DFT results

Task: estimate the r2SCAN result for Ni(C₄H₆N₈)(N₃)₂ in P-1.
Answer: bulk modulus B 18 GPa

Task: estimate the r²SCAN+rVV10 result for disodium oxalate in P2₁/c.
Answer: bulk modulus B 47 GPa

Task: estimate the r2SCAN result for Sr₆Mo₅O₂₀(AsO₄) in P-1.
Answer: bulk modulus B 73 GPa

Task: estimate the r²SCAN+rVV10 result for Li₃TaTe₄ in P-43m.
Answer: bulk modulus B 9 GPa

Task: estimate the r2SCAN result for YHf2Ir2 in I4/mmm.
Answer: bulk modulus B 149 GPa

Q: What does r2SCAN give for Pt6SnBi in P4mm?
A: The bulk modulus B is 155 GPa.

Q: What does PBEsol give for Ag₂Ti₄O₉ in P-3c1?
A: The bulk modulus B is 134 GPa.

Task: estimate the r2SCAN result for calcium hafnate in R-3.
Answer: bulk modulus B 142 GPa

Q: What does r2SCAN give for NiRuP in F-43m?
A: The bulk modulus B is 240 GPa.

Q: What does r²SCAN+rVV10 give for KTeOF₅ in P1?
A: The bulk modulus B is 24 GPa.

Task: estimate the r2SCAN result for BaUPt2 in Pmmn.
Answer: bulk modulus B 45 GPa

Task: estimate the r2SCAN result for LaY₃O₆ in R3.
Answer: bulk modulus B 136 GPa

Task: estimate the r²SCAN+rVV10 result for Ba₃La₂Bi₃ in P6₃/mcm.
Answer: bulk modulus B 34 GPa

Q: What does r2SCAN give for Mg4As2Te in R-3m?
A: The bulk modulus B is 43 GPa.

Q: What does r2SCAN give for CoNi4Cu11 in R-3m?
A: The bulk modulus B is 180 GPa.

Task: estimate the r2SCAN result for NdNi4In in F-43m.
Answer: bulk modulus B 138 GPa

Q: What does r²SCAN+U give for LaBe₃CoAlO₇ in P31c?
A: The bulk modulus B is 159 GPa.

Task: estimate the r2SCAN result for LiTa₆Nb₁₂C₁₅S₆ in P-31m.
Answer: bulk modulus B 129 GPa

Q: What does r2SCAN give for Sc₇TiV₇O₂₈(CO₄) in Fmm2?
A: The bulk modulus B is 160 GPa.

Task: estimate the r²SCAN+U result for K₃Mo₄O₁₂ in C2/m.
Answer: bulk modulus B 29 GPa

Q: What does r²SCAN+rVV10 give for In4Nb3O6 in P-6m2?
A: The bulk modulus B is 121 GPa.

Q: What does r²SCAN+rVV10 give for GaAlS₃ in Cc?
A: The bulk modulus B is 41 GPa.

Task: estimate the r²SCAN+rVV10 result for ordered Mg₀.₆Hg₀.₄Se in I-4m2.
Answer: bulk modulus B 52 GPa

Task: estimate the r2SCAN result for Ba₄Te₃ in R-3m.
Answer: bulk modulus B 22 GPa

Task: estimate the r2SCAN result for CrNb₄S₄ in I4/m.
Answer: bulk modulus B 131 GPa

Task: estimate the r2SCAN result for Li6SrMg4Si2Te2Se2 in R-3m.
Answer: bulk modulus B 40 GPa

Task: estimate the r2SCAN result for SrPbPt₂O₆ in P2₁/m.
Answer: bulk modulus B 81 GPa

Task: estimate the r2SCAN result for Co₂IrB in Pnma.
Answer: bulk modulus B 257 GPa

Task: estimate the r²SCAN+rVV10 result for InVTe₂O₈ in P2₁/c.
Answer: bulk modulus B 51 GPa

Q: What does PBEsol give for CuSb in P63/mmc?
A: The bulk modulus B is 98 GPa.

Q: What does r2SCAN give for LuNbO4 in I41/amd?
A: The bulk modulus B is 146 GPa.

Q: What does r²SCAN+U+rVV10 give for Mn₃H₁₃P₇O₁₇ in P1?
A: The bulk modulus B is 11 GPa.